substrate-free 1L black phosphorus (phosphorene) with one adsorbed In atom; HSE06 (remark: depends on the cell's size; not checked against measurements); E_f(q = 0), referenced to bulk In 1.03 eV
free-standing hexagonal BN monolayer with one B atom replaced by W; HSE06 (remark: depends on the cell's size; a lower bound, as the guest's own compounds aren't counted; not checked against measurements); formation energy of the neutral defect, B-rich, relative to body-centred cubic W 7.85 eV; formation energy of the neutral defect, N-rich, relative to body-centred cubic W 5.18 eV
substitutional NH2 on the S site in a freestanding 2H-WS2 monolayer; r2SCAN+rVV10 (remark: not checked against measurements); formation energy when neutral (from N2 gas, H2 gas and α-S) 1.57 eV
Cr on Mo's site beside a vacancy of Te in free-standing monolayer 2H-MoTe2; r2SCAN+rVV10 (remark: a lower bound, as the guest's own compounds aren't counted; not checked against measurements); formation energy of the neutral defect, Mo-rich, relative to body-centred cubic Cr 2.35 eV; formation energy of the neutral defect, Te-rich, relative to body-centred cubic Cr 2.02 eV
substitutional Sb on the Se site in freestanding 2H-WSe2 monolayer; rev-vdW-DF2 (remark: not checked against measurements); E_f^0 referenced to solid antimony and solid selenium 2.19 eV
1T-PtSe2 (monolayer, free-standing), defect: Cu adatom; rev-vdW-DF2 (remark: not checked against measurements); E^f[D^0] with fcc Cu as the Cu reservoir 1.80 eV
complex of W_Mo and a nearby H adatom in unsupported monolayer 2H-MoS2; rev-vdW-DF2 (remark: a lower bound, as the guest's own compounds aren't counted; not checked against measurements); Mo-rich neutral formation energy relative to bcc W for W and gas-phase H2 for H 1.80 eV; S-rich neutral formation energy relative to bcc W for W and gas-phase H2 for H -0.87 eV
Nb_Ti in free-standing monolayer TiS3; HSE06 (remark: a lower bound, as the guest's own compounds aren't counted; not checked against measurements); formation energy of the neutral defect, Ti-rich, relative to body-centred cubic Nb 0.76 eV; formation energy of the neutral defect, S-rich, relative to body-centred cubic Nb -3.72 eV
single selenium atom adsorbed on a suspended InSe monolayer; HSE06 (remark: the same atoms are lower as another defect; not checked against measurements); E_f(q = 0), referenced to bulk Se 1.21 eV; E^f(q = 0) at the In-rich limit 2.50 eV; E^f(q = 0) at the Se-rich limit 1.21 eV
Nb_Hf defect in a free-standing 1T-HfSe2 monolayer; r2SCAN+rVV10 (remark: a lower bound, as the guest's own compounds aren't counted; not checked against measurements); formation energy of the neutral defect, Hf-rich, relative to body-centred cubic Nb 2.26 eV; formation energy of the neutral defect, Se-rich, relative to body-centred cubic Nb -2.14 eV
1T-SnS2 (monolayer, free-standing), defect: Pd adatom; HSE06 (remark: a hybrid suits the metal reservoir poorly; not checked against measurements); E^f[D^0] with fcc Pd as the Pd reservoir 0.32 eV
substitutional Ge on the Se site in freestanding 2H-MoSe2 monolayer; HSE06 (remark: a lower bound, as the guest's own compounds aren't counted; not checked against measurements); E_f (q = 0, Mo-rich, μ_Ge = μ(diamond-structure Ge)) 1.85 eV; E_f (q = 0, Se-rich, μ_Ge = μ(diamond-structure Ge)) 3.00 eV
vacancy of S in free-standing monolayer WSSe (Janus 2H); rev-vdW-DF2 (remark: not checked against measurements); formation energy in the 0 charge state from α-S 3.18 eV
intralayer interstitial N_i in unsupported monolayer WSi2N4; HSE06 (remark: the same atoms are lower as another defect; not checked against measurements); formation energy for charge state q = 0, with N2 gas as the source 6.38 eV
vanadium on Hf's site beside a vacancy of S in free-standing monolayer 1T-HfS2; HSE06 (remark: a hybrid suits the metal reservoir poorly; a lower bound, as the guest's own compounds aren't counted; not checked against measurements); formation energy of the neutral defect, Hf-rich, relative to body-centred cubic V 1.36 eV; formation energy of the neutral defect, S-rich, relative to body-centred cubic V -1.30 eV
S_Zr defect in a free-standing 1T-ZrS2 monolayer; r2SCAN+rVV10 (remark: not checked against measurements); formation energy when neutral (from α-S and hcp Zr) 6.95 eV; E^f(q = 0) at the Zr-rich limit 9.55 eV; E^f(q = 0) at the S-rich limit 1.76 eV
Sb_Sn in free-standing puckered monolayer SnSe; r2SCAN+rVV10 (remark: a lower bound, as the guest's own compounds aren't counted; not checked against measurements); Sn-rich formation energy for charge state q = 0, with antimony supplied from solid Sb 1.33 eV; Se-rich formation energy for charge state q = 0, with antimony supplied from solid Sb 0.68 eV
Cu_Ga in free-standing monolayer GaS; rev-vdW-DF2 (remark: a lower bound, as the guest's own compounds aren't counted; not checked against measurements); energy of formation when neutral, gallium-rich, taking copper from its fcc crystal 1.70 eV; energy of formation when neutral, sulfur-rich, taking copper from its fcc crystal 0.42 eV
Sn on Ga's site in free-standing monolayer GaTe; HSE06 (remark: a lower bound, as the guest's own compounds aren't counted; not checked against measurements); neutral-state formation energy at Ga-rich chemical potentials, with alpha-phase tin as the Sn source 1.51 eV; neutral-state formation energy at Te-rich chemical potentials, with alpha-phase tin as the Sn source 0.57 eV
an adatom of Au on free-standing monolayer antimonene (buckled honeycomb); r2SCAN+rVV10 (remark: depends on the cell's size; not checked against measurements); E^f[D^0] with fcc Au as the Au reservoir 1.61 eV
Mo_Zr defect in a free-standing 1T-ZrSe2 monolayer; HSE06 (remark: not checked against measurements); formation energy when neutral (from bcc Mo and hcp Zr) 3.82 eV
In_Ga in free-standing monolayer GaSe; r2SCAN+rVV10 (remark: not checked against measurements); E_f^0 referenced to solid indium and solid gallium 0.18 eV
a vacancy of Te in free-standing monolayer 2H-WTe2; HSE06 (remark: not checked against measurements); E_f(q = 0), referenced to bulk Te 2.57 eV; E^f(q = 0) at the W-rich limit 2.37 eV; E^f(q = 0) at the Te-rich limit 2.57 eV